compound, system, theory, remark, "log10(equilibrium coverage) of the molecularly adsorbed species at 250 °C, as a fraction of sites and with reactions neglected"
amorphous SiO2 with 4.1 OH per nm², "HfI4 adsorbed on a full inhibitor layer of bis(dimethylamino)dimethylsilane (bound by SiMe2(NMe2)2 + H* → SiC4H12N* + C2H7N; 2.1 per nm²), less one molecule per cell,, 1.45 nm² cell, gas at 10 Pa", transition-state theory on rev-vdW-DF2//r2SCAN+rVV10, not checked against measurements; one patch of a glass that a learned potential made; the reference layer relaxed to a lower form; the slab has a lower form; with estimated vibrations, -9.1
a-Si₃N₄ with 4.3 NH₂/nm² and 4.3 NH/nm², "(cyclopentadienyl)tris(dimethylamido)hafnium adsorbed on a full inhibitor layer of trichloro(propyl)silane (bound by Si(nPr)Cl3 + H* → SiC3H7Cl2* + HCl; 2.6 per nm²), 1.16 nm² supercell, gas pressure 10 Pa", transition-state theory on HSE06-D3(BJ)//r2SCAN+rVV10, not checked against measurements; one patch of a glass that a learned potential made; the slab has a lower form; with estimated vibrations, -8.2